HSE predicts that ruthenium replacing hafnium (Ru$_{Hf}$) in monoclinic HfO$_2$ (P2$_1$/c, monoclinic) (charge +2, spin 1, about C1 symmetry, nucleus: O with 1 Ru at 2.03 Å and 3 Hf at 2.22 to 2.35 Å, 2.03 Å from the atom with the most spin) has a net p spin on the atom (in its PAW sphere) of 0.056 electrons. HSE predicts that arsenic replacing oxygen (As$_{O}$) in zincite (ZnO) (charge 0, spin 1/2, about Cs symmetry, nucleus: O with 4 Zn at 1.97 to 1.99 Å, 3.33 Å from the atom with the most spin, mean of 2 alike) has a net p spin on the atom (in its PAW sphere) of 0.026 electrons. HSE predicts that a nitrogen interstitial (N$_{i}$) in alpha-quartz SiO$_2$ (charge 0, spin 1/2, about C1 symmetry, nucleus: O with 1 N at 1.31 Å, part of the defect and with the most spin) has a net p spin on the atom (in its PAW sphere) of 0.481 electrons. HSE gives carbon replacing oxygen (C$_{O}$) in α-Al$_2$O$_3$ (charge +3, spin 1/2, about C1 symmetry, nucleus: O with 1 C at 1.41 Å and 3 Al at 1.89 to 2.19 Å, 1.41 Å from the atom with the most spin) a net p spin on the atom (in its PAW sphere) of 0.054 electrons.